DFT-HSE06 predicts that molybdenum on the gallium site in wurtzite GaN (charge +2, spin 1/2, about Cs symmetry, nucleus: Ga with 4 N at 1.92 to 2.03 Å, 3.22 Å from the atom with the most spin, mean of 2 alike) (remark: the isotropic part lacks core polarization) has a gallium-69 hyperfine parameter along the principal axis of weakest coupling of 67.8 MHz, an intermediate-magnitude principal value of the ⁶⁹Ga hyperfine tensor of 68.2 MHz and a largest-magnitude principal value of the ⁶⁹Ga hyperfine tensor of 82.1 MHz.